Compound; Symmetry; System; Theory; ¹¹B quadrupolar coupling constant CQ [MHz]; Electric field gradient asymmetry parameter; net unpaired spin inside the atomic Voronoi polyhedron [electrons]; Ns↑ − Ns↓ in the atom's PAW sphere [electrons]; Site-projected net spin of p character (PAW sphere) [electrons]
B1 N1; F-43m, No. 216; boron–nitrogen divacancy (v_{B}–v_{N}), charge -1, spin 1/2, about Cs symmetry, nucleus: B with 4 N at 1.48 to 1.60 Å, 3.04 Å from the atom with the most spin, mean of 2 alike; hybrid DFT (HSE06); -1.18; 0.13; -0.002; -0.001; -0.003